When CuMnF4 [P2/c] is calculated with r2SCAN+U, the density is 4.48 g cm⁻³ and the formation energy ΔEcp relative to the most competing phases is -1 meV atom⁻¹. When EuPd3B [Pm-3m] is calculated with DFT (r2SCAN), the density is 9.81 g cm⁻³, the cohesive energy per atom is 4.65 eV per atom and the DOS at the Fermi level is 1.06 per eV per atom. When TlAuSe [Cmcm] is calculated with vdW-DF-cx, the density is 9.63 g cm⁻³ and the formation energy ΔEcp relative to the most competing phases is 54 meV atom⁻¹. When Ti4CdZn [P4/mmm] is calculated with DFT (PBE), the density is 5.89 g cm⁻³, the formation energy ΔEcp relative to the most competing phases is 4 meV atom⁻¹, the cohesive energy per atom is 3.94 eV per atom and the DOS at the Fermi level is 1.02 per eV per atom. When CoBe2 [P6422] is calculated with DFT (r2SCAN), the density is 5.09 g cm⁻³, the cohesive energy per atom is 4.24 eV per atom and the DOS at the Fermi level is 0.431 per eV per atom. When ThOsPtSi2 [P4/nmm] is calculated with DFT (r2SCAN), the density is 12.69 g cm⁻³, the cohesive energy per atom is 6.85 eV per atom and the DOS at the Fermi level is 0.499 per eV per atom. When Li2TaC2 [P-3m1] is calculated with DFT (PBE), the density is 6.93 g cm⁻³, the formation energy ΔEcp relative to the most competing phases is 282 meV atom⁻¹, the cohesive energy per atom is 5.37 eV per atom and the DOS at the Fermi level is 0.45 per eV per atom. When CeAlSi2 [P-3m1] is calculated with DFT (r2SCAN), the density is 4.44 g cm⁻³, the formation energy ΔEcp relative to the most competing phases is -5 meV atom⁻¹, the cohesive energy per atom is 4.76 eV per atom and the DOS at the Fermi level is 0.40 per eV per atom. We ran DFT (r2SCAN) on MnFeO3 [C2/m] and found that its density is 4.76 g cm⁻³, its formation energy ΔEcp relative to the most competing phases is 30 meV atom⁻¹ and its cohesive energy per atom is 5.13 eV per atom. In experiments on MnFeO3 (bixbyite, Ia-3), the density is 5.032 g/cm³ (X-ray). When Rb2Co2O5 [C2/c] is calculated with r2SCAN+U, the density is 4.02 g cm⁻³. We ran DFT (r2SCAN) on HfReB4 [Cmmm] and found that its density is 11.76 g cm⁻³, its formation energy ΔEcp relative to the most competing phases is 216 meV atom⁻¹, its cohesive energy per atom is 6.99 eV per atom and its DOS at the Fermi level is 0.22 per eV per atom. We ran DFT (PBE) on K3Mn2Sb2As2 [P4mm] and found that its density is 3.47 g cm⁻³, its formation energy ΔEcp relative to the most competing phases is 115 meV atom⁻¹, its cohesive energy per atom is 2.70 eV per atom and its DOS at the Fermi level is 0.64 per eV per atom. We ran DFT (r2SCAN) on CdClF [R-3m] and found that its density is 4.81 g cm⁻³ and its cohesive energy per atom is 2.94 eV per atom. When Cs3SbS4 [Pnma] is calculated with r2SCAN+rVV10, the density is 3.77 g cm⁻³, the formation energy ΔEcp relative to the most competing phases is -70 meV atom⁻¹ and the cohesive energy per atom is 3.31 eV per atom. We ran r2SCAN+rVV10 on Li2PtTe [F-43m] and found that its density is 8.64 g cm⁻³, its formation energy ΔEcp relative to the most competing phases is 247 meV atom⁻¹, its cohesive energy per atom is 3.63 eV per atom and its DOS at the Fermi level is 0.10 per eV per atom. When Y2ZnGe2 [P4/mbm] is calculated with DFT (PBEsol), the density is 6.31 g cm⁻³ and the DOS at the Fermi level is 0.32 per eV per atom.